DFT results

## monoclinic HfO₂ (space group P2₁/c), pair made of substitutional aluminum on the hafnium site and copper at an interstitial site
DFT-HSE06 results
binding energy (positive if they attract) (Fermi level at mid-gap): 1.14 eV
binding energy (positive if they attract) (Fermi level at the conduction band's bottom): 0.32 eV
binding energy (positive if they attract) (between neutral defects): 5.30 eV

## Se₁₂V₇ (space group C2/m)
r2SCAN+rVV10 results
layer thickness between outermost nuclei: 9.38 Å
layer strain when freed: 0.0 %
layer spacing in the crystal: 12.52 Å
shortest contact between layers: 3.71 Å

## BaFSbZn(100) (space group P4/nmm), outermost layer BaFSbZn, subsurface BaFSbZn
DFT-r2SCAN results
surface energy: 0.54 J/m2

## BaCa₂MgO₈Si₂ (space group P3̄), substitutional lithium on the magnesium site, in the growth that favours it most
r2SCAN with HSE06 band edges results
remark: further charges may be stable
formation energy with Fermi level in mid gap: -0.64 eV

## β-Si3N4 (space group P63/m), Ge on Si's site next to Ge on Si's site
DFT-HSE06 results
binding energy (positive if they attract) (Ge_Si(0) + Ge_Si(0) → Ge_Si–Ge_Si(0)): -0.05 eV
binding energy (positive if they attract) (Ge_Si(-2) + Ge_Si(0) → Ge_Si–Ge_Si(-2)): 0.11 eV

## monoclinic O₂Zr (space group P2₁/c), substitutional strontium on the zirconium site
DFT-HSE06 results
remark: the host may rearrange around Sr_Zr(0)
metastable transition level above valence band (+1/0): 0.17 eV
metastable transition level below conduction band (+1/0): 5.03 eV
metastable transition level above valence band (0/-1): 1.52 eV
metastable transition level below conduction band (0/-1): 3.69 eV

## CN₄Si₂ (space group Aea2), substitutional boron on the carbon site
r2SCAN with HSE06 band edges results
remark: further charges may be stable
zero phonon line (electron capture at charge 0): 3.48 eV
relaxation energy (electron capture at charge 0): 0.63 eV
mean phonon energy (electron capture at charge 0): 107 meV
lower bound on the Huang Rhys factor (electron capture at charge 0): 5.9
classical barrier to nonradiative capture (electron capture at charge 0): 3.20 eV
emission peak if radiative (electron capture at charge 0): 2.85 eV

## Ag₂HgS₄Si (space group Pmn2₁)
DFT-r2SCAN results
volume: 22.4 Å³/atom

## Ca₄BiAsO (space group I4/mmm), randomly substituted solid solution
DFT-HSE06 results
calculated band gap: 1.64 eV

## BaRh₂Si₂ (space group P2₁/c), neutral missing rhodium atom, site 4e at 0.14 0.67 0.67, Rh-rich
DFT-r2SCAN results
unrelaxed formation energy: 2.91 eV
change of net moment: 0.0 μB

## Ge₃V₅ (space group I4/mcm), dilute limit of P doping
DFT-r2SCAN results
remark: it replaces Ge
heat of solution at saturation: 0.20 eV
change of volume: -4.8 Å³ per solute atom

## P₁₀Zn₇ (space group Fdd2), substitutional silicon on the phosphorus site, site 16b at 0.05 0.37 0.6
DD-RSH-CAM results
transition level above valence band (+1/0): 0.38 eV
transition level below conduction band (+1/0): 1.69 eV
transition level above valence band (0/-1): 0.47 eV
transition level below conduction band (0/-1): 1.60 eV